First-principles data

- film of SiO₂ on (001) Si₀.₇₅Ge₀.₂₅ fully strained to Si, O atom (bonded to 2 Si at 1.63 to 1.64 Å with an angle of 134°; 4.0 Å from the defect's centre; 2.5 Å into the amorphous SiO2 from the interface) at an O vacancy (charge 0; 5.6 Å into the amorphous SiO2 from the interface) in a stack: HSE06 ΔSCF (remark: atoms' shifts narrowly missed their lab check; one small model of the interface; the alloy is an ordered stand-in) O 1s core-level shift relative to the same atom in the defect-free structure 0.04 eV